Within DFT-PBEsol, NaPtO6I (P312) is found to have an elastic stiffness c13 of 21.64 GPa, an elastic stiffness c33 of 43.76 GPa, an elastic stiffness c44 of 16.67 GPa, a Poisson's ratio from the Hill-averaged bulk and shear moduli of 0.278, a v_L (polycrystal) of 4.144 km/s and a transverse sound velocity v_t of the polycrystalline aggregate of 2.296 km/s. YIr (P6_3/mmc) was studied in hybrid DFT (HSE06) (remark: doubtful: it relaxed to a cell whose proportions differ from the given one's by over 8%), where its elastic stiffness c13 equals 109.5 GPa, its elastic stiffness c33 equals 180.6 GPa, its elastic stiffness c44 equals 45.43 GPa, its Poisson's ratio from the Hill-averaged bulk and shear moduli equals 0.354, its v_L (polycrystal) equals 3.967 km/s and its transverse sound velocity v_t of the polycrystalline aggregate equals 1.885 km/s. K2AlGaTe4 (I-42m) was studied in DFT-PBEsol, where its elastic stiffness c13 equals 8.91 GPa, its elastic stiffness c33 equals 61.70 GPa, its elastic stiffness c44 equals 11.96 GPa, its Poisson's ratio from the Hill-averaged bulk and shear moduli equals 0.241, its v_L (polycrystal) equals 2.903 km/s and its transverse sound velocity v_t of the polycrystalline aggregate equals 1.695 km/s. Within DFT-PBEsol, BiGaWO6 (P312) is found to have an elastic stiffness c13 of 97.66 GPa, an elastic stiffness c33 of 165.6 GPa, an elastic stiffness c44 of 66.58 GPa, a Poisson's ratio from the Hill-averaged bulk and shear moduli of 0.313, a v_L (polycrystal) of 5.271 km/s and a transverse sound velocity v_t of the polycrystalline aggregate of 2.748 km/s. Within DFT (r2SCAN), TiCuAl2 (P4mm) is found to have an elastic stiffness c13 of 107.2 GPa, an elastic stiffness c33 of 139.5 GPa, an elastic stiffness c44 of 109.0 GPa, a Poisson's ratio from the Hill-averaged bulk and shear moduli of 0.305, a v_L (polycrystal) of 6.424 km/s and a transverse sound velocity v_t of the polycrystalline aggregate of 3.403 km/s. MgZrGa2 (P4/mmm) was studied in SOGGA, where its elastic stiffness c13 equals 63.16 GPa, its elastic stiffness c33 equals 188.3 GPa, its elastic stiffness c44 equals 72.45 GPa, its Poisson's ratio from the Hill-averaged bulk and shear moduli equals 0.215, its v_L (polycrystal) equals 5.526 km/s and its transverse sound velocity v_t of the polycrystalline aggregate equals 3.328 km/s. Within SG4, LaHfRh2 (P4/mmm) is found to have an elastic stiffness c13 of 105.8 GPa, an elastic stiffness c33 of 209.9 GPa, an elastic stiffness c44 of 24.35 GPa, a polarization-averaged intraband plasma energy of 4.653 eV, an in-plane Drude plasma frequency of 4.622 eV and a Drude ħω_p (c-axis component) of 4.716 eV. RaMgPH (P3m1) was studied in DFT-PBEsol, where its elastic stiffness c13 equals 25.96 GPa, its elastic stiffness c33 equals 44.13 GPa, its elastic stiffness c44 equals 34.43 GPa, its Poisson's ratio from the Hill-averaged bulk and shear moduli equals 0.241, its v_L (polycrystal) equals 3.846 km/s and its transverse sound velocity v_t of the polycrystalline aggregate equals 2.248 km/s. Ni2CuSn (I4/mmm) was studied in DFT-PBEsol, where its elastic stiffness c13 equals 163.4 GPa, its elastic stiffness c33 equals 200.5 GPa, its elastic stiffness c44 equals 91.36 GPa, its polarization-averaged intraband plasma energy equals 6.421 eV, its in-plane Drude plasma frequency equals 5.690 eV and its Drude ħω_p (c-axis component) equals 7.679 eV. Ti2NbSn (P4/mmm) was studied in DFT-PBEsol, where its elastic stiffness c13 equals 90.37 GPa, its elastic stiffness c33 equals 217.7 GPa, its elastic stiffness c44 equals 77.15 GPa, its polarization-averaged intraband plasma energy equals 4.018 eV, its in-plane Drude plasma frequency equals 4.178 eV and its Drude ħω_p (c-axis component) equals 3.676 eV. Within DFT-PBEsol, K2AgCuTe2 (P-6m2) is found to have an elastic stiffness c13 of 11.25 GPa, an elastic stiffness c33 of 28.83 GPa, an elastic stiffness c44 of 12.49 GPa, a Poisson's ratio from the Hill-averaged bulk and shear moduli of 0.255, a v_L (polycrystal) of 3.357 km/s and a transverse sound velocity v_t of the polycrystalline aggregate of 1.924 km/s. YAuO2 (R-3m) was studied in DFT (LDA), where its elastic stiffness c13 equals 111.1 GPa, its elastic stiffness c33 equals 316.4 GPa, its elastic stiffness c44 equals 8.17 GPa and its Poisson's ratio from the Hill-averaged bulk and shear moduli equals 0.401. AgGaSn2 (P4/mmm) was studied in optPBE-vdW, where its elastic stiffness c13 equals 38.19 GPa, its elastic stiffness c33 equals 56.93 GPa, its elastic stiffness c44 equals 15.13 GPa, its Poisson's ratio from the Hill-averaged bulk and shear moduli equals 0.395, its v_L (polycrystal) equals 2.854 km/s and its transverse sound velocity v_t of the polycrystalline aggregate equals 1.189 km/s. NbRuGe (P-6m2) was studied in DFT-PBEsol, where its elastic stiffness c13 equals 100.2 GPa, its elastic stiffness c33 equals 392.4 GPa, its elastic stiffness c44 equals 69.86 GPa, its polarization-averaged intraband plasma energy equals 5.522 eV, its in-plane Drude plasma frequency equals 4.797 eV and its Drude ħω_p (c-axis component) equals 6.742 eV. ZrTiNSe (R3m) was studied in DFT-PBEsol, where its elastic stiffness c13 equals 119.0 GPa, its elastic stiffness c33 equals 323.9 GPa, its elastic stiffness c44 equals 118.0 GPa, its polarization-averaged intraband plasma energy equals 4.448 eV, its in-plane Drude plasma frequency equals 4.536 eV and its Drude ħω_p (c-axis component) equals 4.266 eV. Within DFT (LDA), AgSc2AsSe2 (I-4m2) is found to have an elastic stiffness c13 of 57.54 GPa, an elastic stiffness c33 of 59.62 GPa, an elastic stiffness c44 of 6.36 GPa, a Poisson's ratio from the Hill-averaged bulk and shear moduli of 0.451, a v_L (polycrystal) of 3.898 km/s and a transverse sound velocity v_t of the polycrystalline aggregate of 1.170 km/s.